First-principles data

Within GGA-PBEsol, Pd2AuZn3 [P4/mmm] is found to have a DOS within ~0.4 eV of EF of 0.289 states/eV per atom.
CaScZn4 [F-43m] was studied in rMS-RPBEl, where its DOS within ~0.4 eV of EF equals 0.542 states/eV per atom.
Ge substituting for Si in WRu3Si2 [P4/mmm] (with 25% germanium) was studied in HSE, where its DOS within ~0.4 eV of EF equals 0.309 states/eV per atom.
zeta′-Au5Sn was studied in SOGGA, where its DOS within ~0.4 eV of EF equals 0.286 states/eV per atom.
Within mBEEF, neutral antisite Au on the Ag sublattice in Au4AgCu2 [Pbam] (supercell of 28 atoms) is found to have a DOS within ~0.4 eV of EF of 0.306 states/eV per atom.
Within GGA-PBEsol, Sn substituting for Bi in anti-ThCr2Si2-type La2BiO2 (1 out of 5) is found to have a DOS within ~0.4 eV of EF of 0.210 states/eV per atom.
Nb3Te4 [P63/m] was studied in HSE12, where its DOS within ~0.4 eV of EF equals 0.252 states/eV per atom.
Within HISS, Ta3WS7Se [Cm] is found to have a DOS within ~0.4 eV of EF of 0.416 states/eV per atom.
Ru substituting for Ir (4-fold site) in Sr2MgIr3Sb4 [C222] (1 out of 9) was studied in r²SCAN, where its DOS within ~0.4 eV of EF equals 0.506 states/eV per atom.
Ca3Pt6PdB2 [C2/m] was studied in GGA-PBEsol, where its DOS within ~0.4 eV of EF equals 0.265 states/eV per atom.
Within SCAN, Hf3Zr2WSi6C12 [P31m] is found to have a DOS within ~0.4 eV of EF of 0.239 states/eV per atom.
Within GGA-PBEsol, Co5PdCu2O2 [I4/mmm] is found to have a DOS within ~0.4 eV of EF of 1.148 states/eV per atom, a spin polarization near EF of -71.64 % and a largest atomic spin magnetic moment of 1.282 μ_B.
Ga substituting for B in AlB2-type ScB2 [P6/mmm] (1 in 16) was studied in AM05, where its DOS within ~0.4 eV of EF equals 0.319 states/eV per atom.
Neutral antisite Ga on the Y sublattice (8-fold site) in Y10Ga3As3 [P-62m] (supercell of 32 atoms) was studied in HSE, where its DOS within ~0.4 eV of EF equals 0.431 states/eV per atom.
Within HSE12s, La substituting for Yb in YbRhIn5 [P4/mmm] (1 out of 4) (remark: doubtful) is found to have a DOS within ~0.4 eV of EF of 0.284 states/eV per atom.
SrLaRu2Ge2 [P4mm] was studied in r²SCAN+SOC, where its DOS within ~0.4 eV of EF equals 0.609 states/eV per atom.
FeSi-type PdAl was studied in HSE12s, where its DOS within ~0.4 eV of EF equals 0.226 states/eV per atom.
Within GGA-PBEsol, Zr substituting for Y in YSc7 [Fm-3m] (1 out of 4) is found to have a DOS within ~0.4 eV of EF of 1.720 states/eV per atom.
Within LDA, Sn substituting for Hf in Ca3Hf2TaN6 [C2/m] (1 out of 6) is found to have a DOS within ~0.4 eV of EF of 0.169 states/eV per atom.
NbCoSi [Pnma] was studied in r²SCAN, where its DOS within ~0.4 eV of EF equals 0.457 states/eV per atom.
Within r²SCAN, a neutral Ni vacancy (site 2 of 3) in Ir2Co5Ni3 [Cm] (supercell of 30 atoms) is found to have a DOS within ~0.4 eV of EF of 0.947 states/eV per atom, a spin polarization near EF of -48.13 %, a net spin magnetisation per cell of 37.75 μ_B and a largest atomic spin magnetic moment of 2.060 μ_B.
Within r²SCAN, a neutral Zn vacancy in SrCa2Zn2Ga2 [R-3m] (supercell of 28 atoms) is found to have a DOS within ~0.4 eV of EF of 0.400 states/eV per atom.
Hg substituting for Al (next to 3 Al and 5 Au) in Sr2Au5Al5 [Pmmm] (1 in 10) was studied in PBEsol+D3(BJ), where its DOS within ~0.4 eV of EF equals 0.386 states/eV per atom.
In4NAs2Bi [Cm] was studied in BEEF-vdW, where its DOS within ~0.4 eV of EF equals 0.192 states/eV per atom.
Sr substituting for In in rocksalt indium monotelluride (1 out of 16) was studied in r²SCAN, where its DOS within ~0.4 eV of EF equals 0.438 states/eV per atom.
Within optB88-vdW, NbIr [Pmma] is found to have a DOS within ~0.4 eV of EF of 0.861 states/eV per atom.
La2IrO5 [I-4] was studied in GGA-PBEsol, where its DOS within ~0.4 eV of EF equals 0.450 states/eV per atom and its largest atomic spin magnetic moment equals 0.545 μ_B.
Within GGA-PBEsol, Hf4NiAl [P4/mcc] is found to have a DOS within ~0.4 eV of EF of 1.194 states/eV per atom.
Within GGA-PBEsol, a neutral Zr vacancy (next to 6 Al, 7 Ni and 1 Pd) in Zr2PdNi3Al2 [P3m1] (supercell of 32 atoms) is found to have a DOS within ~0.4 eV of EF of 0.630 states/eV per atom.
Mn4Cr3Ru [Pmmm] was studied in OFR2 (remark: doubtful), where its DOS within ~0.4 eV of EF equals 0.877 states/eV per atom, its spin polarization near EF equals 48.74 % and its largest atomic spin magnetic moment equals 2.974 μ_B.
La substituting for Hf (site 1 of 2) in Hf4TaSe10 [P-1] (1 in 8) was studied in HSE06+D3(BJ), where its DOS within ~0.4 eV of EF equals 0.175 states/eV per atom.
HfPtPd2 [P4/mmm] was studied in HSE (remark: doubtful: the average over energy may be far from the value at the Fermi level itself, and can even change the other way), where its DOS within ~0.4 eV of EF equals 0.178 states/eV per atom.